Calculated properties

vdW-DF3-opt2 predicts that a (10-10) film of Zr6CO2 (about 15 Å thick (on the ordered crystal's own axes)) has a density of electronic states g(E) within roughly 0.2 eV on either side of the Fermi level of 0.847 states/eV per atom.